Computed values

r2SCAN run on Rh₂Sn contact to ZnO(0001̄) finished: energy per unit interface area = 1.30 J/m^2
r2SCAN run on Ti₃Pd₅ contact to Ge(111) finished: energy per unit interface area = -0.01 J/m^2